According to r²SCAN+rVV10//rev-vdW-DF2, the decomposition of surface-bound H2O to surface-bound OH and H on Mo(321) with 2.7 coadsorbed CH2CHCH2 per nm² (1.11 nm² cell) (remark: the same calculation in rev-vdW-DF2 missed its lab check on clean surfaces' barriers; any barrier to entering the layer is left out) has a transition-state energy referenced to the vapour-phase reactant of -0.40 eV. At the RPBE//rev-vdW-DF2 level, the reaction Ru(tmm)(CO)3* → Ru(CH2C(CH)CH2)(CO)3* + H* on Ru(10-15) precovered with 8.9 CO per nm² (1.69 nm² cell, tmm: trimethylenemethane) shows a transition-state energy referenced to the vapour-phase reactant of 2.80 eV and a ΔEa,app (covered − clean), with gas-phase reference states of 4.19 eV. According to optB88-vdW//rev-vdW-DF2, the reaction Rh(EtCp)(cod)* → Rh(cyclo[C(CHCH3)CHCHCHCH])(cod)* + H* on Rh(100) (cod: 1,5-cyclooctadiene) (remark: the same calculation in rev-vdW-DF2 missed its lab check) has a transition-state energy referenced to the vapour-phase reactant of -1.66 eV. At the r²SCAN+rVV10//rev-vdW-DF2 level, the SiH4* → SiH3* + H* step on Si-terminated t-MoSi2(112) at a CO precoverage of 9.7 nm⁻² (1.24 nm² cell) (remark: the same calculation in rev-vdW-DF2 missed its lab check on clean surfaces' barriers; the layer has a lower arrangement that the search missed; the surface itself rearranges; may include a further rebuilding of the surface; the top lies below the separated reactants or products) shows a transition-state energy referenced to the vapour-phase reactant of 0.67 eV. At the RPBE//rev-vdW-DF2 level, the decomposition of surface-bound HCHO to surface-bound HCO and H on Ir(111) with 2.9 coadsorbed CH2CHCH2 per nm² (1.03 nm² cell) (remark: any barrier to entering the layer is left out; the saddle is mainly another motion than the bond's breaking) shows a transition-state energy referenced to the vapour-phase reactant of 0.23 eV. At the rev-vdW-DF2 level, decomposition of H2O* to OH* + H* on Ru/Si-terminated RuSi(110) in the CsCl structure type, preloaded with 13.4 O/nm² (0.97 nm² cell) (remark: this method missed its lab check on clean surfaces' barriers; the layer has a lower arrangement that the search missed; the surface itself rearranges; the layer rearranges into a higher form than its reference, and a lower one may exist; may include a further rebuilding of the surface; any barrier to entering the layer is left out) shows a transition-state energy referenced to the vapour-phase reactant of 0.17 eV. At the r²SCAN+rVV10//rev-vdW-DF2 level, the reaction HCl* → Cl* + H* on Ni-terminated δ-Ni2Si(100) (axes b < a < c) precovered with 5.7 Cl per nm² (1.05 nm² cell) (remark: the same calculation in rev-vdW-DF2 missed its lab check on clean surfaces' barriers; any barrier to entering the layer is left out) shows a transition-state energy referenced to the vapour-phase reactant of -0.57 eV.